First-principles data

crystal, symmetry, method, net moment [μB per atom]
ZnY2Te, Cmcm, r2SCAN+rVV10, 0.11
AgOHF, P212121, r2SCAN, 0.00